DFT results

HfNbAlC (No. 187); DFT (PBE) (remark: doubtful); energy relative to the P-3m1 order with 0% unlike pairs -18.34 meV/atom